Compound & Case & Theory & Remark & Average ICOHP of the Cl-Ga bonds for added Cl coordinated to 1 Ga [eV] & ICOBI_avg (Cl–Ga) for added Cl with 1 Cl–Ga bonds \\
\hline
GaN(0001) with 75% of the surface Ga atoms terminated by OH and 25% by H$_2$O, after adsorption of 1.9 HCl/nm² & cell area 1.05 nm² & r2SCAN+rVV10 & a rebuilt layer, which a real surface needn't reach; from a provisional projection; the polar slab has an unscreened field; the starting surface has a lower form & -6.84 & 0.86 \\
rearranged OH-terminated amorphous InGaZnO$_4$ with 5.2 OH/nm² replaced by Cl & cell area 1.16 nm² & r2SCAN+rVV10 & a rebuilt layer, which a real surface needn't reach; from a provisional projection; one patch of a glass that a learned potential made & -7.46 & 0.94 \\
initially bare GaAs(110), after adsorbing 4.4 Cl per nm² & 1.35 nm² cell & r2SCAN+rVV10 & a rebuilt layer, which a real surface needn't reach; from a provisional projection & -6.40 & 0.87 \\
(010) surface of β-Ga$_2$O$_3$, hydroxylated with 5.8 terminal and 5.8 bridging OH groups per nm², following adsorption of 2.9 HCl per nm² & cell area 1.37 nm² & r2SCAN+rVV10 & from a provisional projection & -5.68 & 0.68 \\